DFT results

- CdPb2S3 (Immm): PBEsol calculated Eg (direct) 1.118 eV
- Ti2MoCu (Fm-3m): LDA lowest Γ-point phonon frequency excluding acoustic modes (imaginary reported as negative) 188.9 cm-1